DFT results

Formula & Space group & Case & Theory & Remark & Relaxed ΔW$_{sep}$ per Si atom (bulk-to-surface E$_{seg}$, negative if embrittling) [eV] & Relative shift of the relaxed separation work from the pure-crystal value [%] & Ideal work of separation to form two relaxed surfaces [J m-2] \\
\hline
TaN (tantalum(III) nitride) & #187 & decohesion at a (10$\bar{1}$0) layer of silicon atoms substituting for tantalum, WC-type, 1/4 Si per primitive surface cell (2.95 per nm²), neutral, cleavage plane between layers spaced 1.70 Å, one side N-terminated, the other Ta-terminated & RPBE on rescaled r2SCAN geometries & not checked against measurements; may be of another magnetic state; the clean faces are a reconstruction, which may need heat to form & -0.58 & -9.2 & 2.65 \\